Computed values

formula	case	theory	remark	result
reaction CH2CHCCH* + O* → CHCHCCH* + OH* on the Mo(110) surface	-	rev-vdW-DF2	not checked against measurements	reaction energy relative to isolated adsorbed species, without coadsorbate interactions 0.78 eV
Si(100)-(2×1), with one NH2 and one H on each dimer, and every NH2 on the same side of the row	reaction Si-H* + SiMe3(NMe2) → Si-NMe2* + SiHMe3 (SiMe3(NMe2) = (dimethylamino)trimethylsilane), 1.18 nm² cell	optB88-vdW//r2SCAN+rVV10	not checked against measurements	final-state energy with products adsorbed, relative to reactants at infinite separation -0.41 eV; overall reaction energy, separated reactants to separated products -0.02 eV; reaction energy for desorption of the gaseous product 0.39 eV
the reaction CH2CCCHCHCH* → CH2CCCHCHC* + H* on Rh(211)	-	rev-vdW-DF2	not checked against measurements	reaction energy relative to isolated adsorbed species, without coadsorbate interactions -0.32 eV
a-InGaZnO4 (6.9 OH/nm²)	reaction MoO2Cl2 → MoO2Cl* + Cl*, cell footprint 1.16 nm²	r2SCAN+rVV10	not checked against measurements; one patch of a glass that a learned potential made; the slab has a lower form	final-state energy with products adsorbed, relative to reactants at infinite separation -2.18 eV
amorphous Al2O3 with 7.2 OH per nm²	reaction MoCl5 → MoCl4* + Cl* at a full inhibitor layer of CF3C2H4SH (bound by CF3C2H4SH + OH* → C3H4SF3* + H2O; 2.7 per nm²), 1.11 nm² cell	r2SCAN+rVV10	not checked against measurements; a product has no bond to the surface, and might desorb; a surface atom is drawn up, over an unknown barrier; one patch of a glass that a learned potential made; other bonds change too; the slab has a lower form	final-state energy with products adsorbed, relative to reactants at infinite separation -1.72 eV
the reaction CH3N(CH2)CHC(CH2)O* + O* → CH2N(CH2)CHC(CH2)O* + OH* on Cu(111)	-	r2SCAN+rVV10//rev-vdW-DF2	not checked against measurements	reaction energy relative to isolated adsorbed species, without coadsorbate interactions -0.11 eV
dissociation of HCO* into CO* and H* on N-terminated ε-TaN(10-11)	-	rev-vdW-DF2	not checked against measurements	reaction energy relative to isolated adsorbed species, without coadsorbate interactions 0.44 eV
the reaction Si3H8* → SiH3SiH2SiH2* + H* on Si-terminated C54-TiSi2(111)	-	rev-vdW-DF2	not checked against measurements	reaction energy relative to isolated adsorbed species, without coadsorbate interactions -0.41 eV
hfac ligand transfer from BH2OC(CF3)(CHC(CF3)(O))* to the Ir(211) surface to give BH2*	hfac: hexafluoroacetylacetonate	rev-vdW-DF2	not checked against measurements; a bond is so stretched that an adsorbate may be little more than its pieces	reaction energy relative to isolated adsorbed species, without coadsorbate interactions -0.20 eV
step with initial state cyclo[C(CH(CH3)2)CH2CH2C(CH3)CHCH]* and final state cyclo[C(CH(CH3)2)CHCH2C(CH3)CHCH]* + H* on Ru (10-15)	-	r2SCAN+rVV10//rev-vdW-DF2	not checked against measurements	reaction energy relative to isolated adsorbed species, without coadsorbate interactions -0.54 eV
amorphous SiO2 with 4.1 OH per nm²	reaction O-H* + Ru(cymene)(chd) → O-Ru(cymene)(chd·H)* (Ru(cymene)(chd) = (1,3-cyclohexadiene)(p-cymene)ruthenium) at a full inhibitor layer of acetic acid (bound by AcOH + OH* → C2H3O2* + H2O; 3.4 per nm²), less one molecule per cell,, 1.45 nm² cell	optB88-vdW//r2SCAN+rVV10	not checked against measurements; one patch of a glass that a learned potential made; the slab has a lower form	final-state energy with products adsorbed, relative to reactants at infinite separation -0.69 eV
a-HfO2 (6.7 OH/nm²)	reaction O-[C6H11]* + HfCp(NMe2)3 → O-Hf(C5H5)(NMe2)2* + [C6H11]NMe2 (HfCp(NMe2)3 = (cyclopentadienyl)tris(dimethylamido)hafnium) at a full inhibitor layer of 3-hexyne (bound by hexyne + H* → C6H11*; 2.5 per nm²), cell footprint 1.19 nm²	rev-vdW-DF2//r2SCAN+rVV10	not checked against measurements; one patch of a glass that a learned potential made; the separated products may be too high	overall reaction energy, separated reactants to separated products -0.18 eV
SiBr2I(a) → SiBrI(a) + Br(a) on the Si-terminated (10-12) face of TaSi2	-	RPBE//rev-vdW-DF2	not checked against measurements	reaction energy relative to isolated adsorbed species, without coadsorbate interactions -0.19 eV
the reaction Zn(C2H5)* → Zn* + C2H5* on Co(0001)	-	optB88-vdW//rev-vdW-DF2	this method puts whole depositions too far uphill	reaction energy relative to isolated adsorbed species, without coadsorbate interactions 0.07 eV
Si2Cl6* → SiCl2SiCl3* + Cl* on Co-precovered, Si-terminated CoSi2(111) (2.7 Co/nm²)	1.12 nm² of surface per periodic cell	r2SCAN+rVV10//rev-vdW-DF2	not checked against measurements; may include the slab's own magnetism; an adsorbate has partly split	reaction energy relative to isolated adsorbed species, without coadsorbate interactions -1.66 eV
CCCHCO* → CHCO* + C2* on W(110)	-	RPBE//rev-vdW-DF2	not checked against measurements	reaction energy relative to isolated adsorbed species, without coadsorbate interactions -0.96 eV